First-principles data

Formula	System	Functional	Remark	Calculated shift in band-gap energy when the undoped host is given as many holes, balanced by a uniform negative background charge [eV]
B-doped Ge (Fd-3m, 8.1×10²⁰ cm⁻³, 1.85 at.% substitutional B)	non-SOC calculation, ordered array of neutral impurities, host at its undoped r2SCAN lattice constants, conduction band edge defined at L	TASK on r²SCAN geometries	the same calculation in HSE06 missed its lab check; the band edge that is followed isn't the host's outermost in this method	0.010